We ran r²SCAN+U on ErCu6O8Cl [#225] and found that its mass density is 6.12 g/cm^3, its formation energy with respect to competing phases is -23 meV/atom and its D(EF) is 0.20 per eV per atom.

When Ca3UN4 [#139] (gap: own, wavelength: 532, pitch: 239, height: 266) is calculated with r²SCAN, with independent particles, the refractive index n of the film at 532 nm is 3.72 and the film k at 532 nm is 0.51.

We ran HSE06 on TmOI [#129] (remark: 4f levels left out) and found that its computed VBM–CBM gap is 4.27 eV.

When Sc3Sb2Se [#12] is calculated with r²SCAN, the V/N is 23.8 Å^3/atom.

When GdTe2 [#71] is calculated with HSE06, the computed VBM–CBM gap is 0.00 eV.

We ran r²SCAN+rVV10 on the (101) surface plane of Na2HgPb [#63] and found that its E_surf is 0.51 J/m².

We ran r²SCAN on BeZnGe2As4 [I-4] and found that its V/N is 21.1 Å^3/atom.

We ran r²SCAN on Gd5Te7 [#2] (remark: the magnetic order is undecided) and found that its maximum local moment m_max is 7.08 μB, its magnetization is 0.00 T, its Fermi-level spin polarization magnitude is 0.00 % and its ferromagnetic stabilization energy relative to the lowest competing magnetic order is -3 meV per magnetic atom.

We ran r²SCAN on the (110) surface plane of cubic perovskite RbPaO3 and found that its E_surf is 1.04 J/m².

When Bi2W2O9 [Pbcn] is calculated with r²SCAN, the formation energy from the elements is -1.99 eV per atom.

We ran r²SCAN on RbTbTe2 [R-3m] (remark: 4f levels left out) and found that its computed VBM–CBM gap is 1.66 eV.

When gamma-Ba4Ta2O9 [#176] is calculated with HSE06, the HSE06 BTE lattice thermal conductivity κL in the best-conducting direction at room temperature is 1.06 W m⁻¹ K⁻¹.

When RhSb2 [P21/c] is calculated with HSE06, the computed minimum direct band gap is 0.27 eV.

We ran r²SCAN+rVV10 on LaRhSe3 [#62] and found that its formation energy from the elements is -1.44 eV per atom.

We ran r²SCAN on Ti3NbIn2N2 [#156] and found that its formation energy from the elements is -1.09 eV per atom.

When BiCuP2S6 [#148] is calculated with HSE06, on the structure from r²SCAN+rVV10, of the electrons alone, at long wavelengths, the HSE06 birefringence is 0.601 and the n (HSE06) is 2.579.